DFT results

CCSD(T) with measured sublimation enthalpies and rev-vdW-DF2's formation energy of the solid predicts that the reaction TaCp(CO)4(g) + 2 SiCl4(g) + 13/2 H2(g) → TaSi2(s) + 5/2 C2H4(g) + 4 CO(g) + 8 HCl(g) has a reaction enthalpy ΔH at T = 298 K of 6.62 eV. ωB97X-D3(BJ) gives gaseous SiH(OH) (name: hydrido(hydroxo)silicon) a charge on the Si atom from Hirshfeld population analysis (HPA) of 0.24 e, a Hirshfeld partial charge on the terminal hydrogen bound to the central silicon of -0.11 e and a Hirshfeld charge on the OH ligand of -0.13 e.